Formula  Symmetry  System  Theory  Result
Mn3O4  I41/amd  Sn substituting for Mn (site 1 of 2), 1 in 12  DFT-PBE  net magnetic moment of the simulation cell (spin only) 16.98 μB; maximum site-projected spin moment 4.482 μB
PbSi2C3  Imm2  (100) surface, 9.8 Å film  PW91  ionization energy 4.92 eV